Computed values

Within optB88-vdW//rev-vdW-DF2, the surface reaction Al(C2H5)Cl_ads → AlCl_ads + C2H5_ads on Ni2Al3(10-11), Al termination (remark: the same calculation in rev-vdW-DF2 missed its lab check; the barrier may be too low, as DFT didn't follow the whole path) is found to have an E_TS − E_IS, with the adsorbed reactant as initial state of 0.37 eV.